Q: What does transition-state theory on r2SCAN+rVV10 give for the reaction O-H* + MoO2Cl2 → O-MoO2Cl* + HCl at a full inhibitor layer of HCOOH (bound by HCOOH + OH* → CHO2* + H2O; 4.1 per nm²), less one molecule per cell, on amorphous SiO2 with 4.1 OH per nm² (1.45 nm² cell, gas at 10 Pa) (remark: not checked against measurements; one patch of a glass that a learned potential made; the slab has a lower form; with estimated vibrations)?
A: The lg(k_des/s⁻¹) for gaseous product desorption, T = 400 °C is 12.6 and the log10 of the reactive uptake coefficient at 400 °C is -6.2.

Q: What does transition-state theory on ωB97M-V//r2SCAN+rVV10 give for the reaction N-H* + HBpin → N-B(pin)* + H2 (HBpin = pinacolborane) on a-Si3N4 slab terminated by NH2 (4.3 nm⁻²) and NH (4.3 nm⁻²) (1.16 nm² cell, gas at 10 Pa) (remark: not checked against measurements; its edge-sharing tetrahedra may be unusually reactive; one patch of a glass that a learned potential made; the slab has a lower form)?
A: The lg(k_des/s⁻¹) for gaseous product desorption, T = 250 °C is 12.5.